Calculated properties

* S at the (10-13)[1-210] symmetric tilt grain boundary in hcp Ru, substituting for Ru 1.7 Å from the boundary plane, one solute atom per 0.67 nm²: r2SCAN (remark: this method missed its lab check) segregation energy from a substitutional site in bulk Ru (negative if bound) -0.46 eV